CuSn₂ [Pnma], (001) slab, thickness t = 11.7 Å
functional: PBEsol
WF: 4.46 eV

ordered WSe₀.₅Te₁.₅, freestanding sheet
functional: r2SCAN
remark: doubtful
WF: 4.46 eV

RuCuAl₂ [Fm3̄m], (110) slab, thickness t = 8.4 Å
functional: PBEsol
WF: 4.76 eV

Y₃Cu₂Zn₄ [C2/m], (001) slab, thickness t = 7.6 Å
functional: HSE06
WF: 3.62 eV

As₂Te₃ (arsenic telluride), neutral As vacancy (VAs) in a sheet, supercell of 35 atoms
functional: HSE06
WF: 5.27 eV

B2 ScIr [Pm3̄m], (110) slab, thickness t = 6.8 Å
functional: LDA
WF: 4.14 eV

Ca₂AuGa [Fm3̄m], (110) slab, thickness t = 5.1 Å
functional: HSE06
WF: 3.10 eV

CaAu₂In₂, thin film exposing the (100) face, ≈9-Å-thick layer with the outermost In substituted by Sn, indices in the ordered crystal's lattice basis
functional: HSE12
WF: 4.16 eV